Computed values

A (001) thin film of CoIr₃Ru (roughly 10 angstroms thick, using the ordered phase's crystallographic axes) was studied in DFT-LDA, where its total magnetic moment per atom equals 0.22 μB per atom.

Within HSE06 hybrid DFT, the (101̄0) surface plane of Co₃Sc₂Si in P6₃/mmc, No. 194 (4.3-Å-thick slab) is found to have a density of electronic states g(E) within roughly 0.2 eV on either side of the Fermi level of 0.393 states/eV per atom and a highest spin magnetic moment among all atomic sites of 1.928 Bohr magnetons.

The (1 0 0) surface plane of ClKMoO₅P in P4/nmm, No. 129 (6.4-Å-thick slab) was studied in HISS, where its electron affinity χ equals 2.97 eV.

Within DD-r2SCANH, Ti-site Ga (GaTi) in magnesium hexafluorotitanate (MgTiF₆) in R3̄, No. 148 (1-in-4 replacement) (remark: doubtful: the run may have ended in a false, metastable or unconverged electronic or spin state) is found to have a calculated max. energy gap near E_F of 8.176 eV and a calculated gap between the highest occupied and lowest unoccupied levels of 0.000 eV.

Within HSE06 hybrid DFT, the (0 1 0) surface plane of Cu₂NiSn₄ in C2/m, No. 12 (4.1-Å-thick slab) is found to have a calculated band gap of 0.00 eV.

The (112̄0) surface plane of IrSrZn₂ in R3̄m, No. 166 (10.7-Å-thick slab) was studied in DFT (PBEsol), where its surface energy γ equals 1.21 J/m2.

ordered Ba₀.₇₅Ca₀.₂₅ in P4/mmm, No. 123 was studied in r2SCAN meta-GGA (remark: doubtful), where its average Fermi velocity equals 1.968 10⁵ m/s.

Within MS2, Hg₃PbTe₄ in Pm3̄m, No. 221 is found to have a density of electronic states g(E) within roughly 0.4 eV on either side of the Fermi level of 0.468 states/eV per atom.

Within r2SCAN+SOC, the (1 0 0) surface plane of NbNiTa in Fddd, No. 70 (5.0-Å-thick slab) is found to have an E_vac − E_F of 4.28 eV.

Within r2SCAN meta-GGA, the (110) surface of Hf3RuPd2 in P4/mmm (6.8 Å film) is found to have a calculated band gap of 0.00 eV.

Within SG4, the (112̄0) surface plane of ordered Ba₀.₅Sr₀.₅CuSi in P3̄m1, No. 164 (8.2-Å-thick slab) is found to have a density of electronic states g(E) within roughly 0.2 eV on either side of the Fermi level of 0.843 states/eV per atom.

Within PET-MAD-S 1.6 (machine-learned potential), the (1 0 1) surface plane of Au₂InMg₃ in P4/mmm, No. 123 (9.5-Å-thick slab) is found to have a surface energy γ of 0.98 J/m2.

AuCuZr in P6̄m2, No. 187 was studied in MS1 (remark: doubtful: it includes the strain energy of another functional's geometry), where its formation energy equals -0.49 eV per atom.

Within HSE06 hybrid DFT, the (0 1 0) surface plane of Rh₂Sc₇Se₂ in Imm2, No. 44 (14.0-Å-thick slab) is found to have a density of electronic states g(E) within roughly 0.2 eV on either side of the Fermi level of 0.508 states/eV per atom.

A neutral native Ga interstitial (Gaᵢ) in AgGa₇ in Fm3̄m, No. 225 (supercell size: 32 atoms) was studied in r2SCAN meta-GGA, where its density of electronic states g(E) within roughly 0.4 eV on either side of the Fermi level equals 0.355 states/eV per atom.

CuPt₂Zn in I4/mmm, No. 139 was studied in HSE06 hybrid DFT (remark: doubtful: it includes the strain energy of another functional's geometry), where its formation energy equals -0.49 eV per atom.